Calculated properties

vdW-DF-cx gives RhWV$_2$ (space group P4/mmm) (remark: doubtful) a mean magnitude of the group velocity on the Fermi surface of 2.448 10⁵ m/s.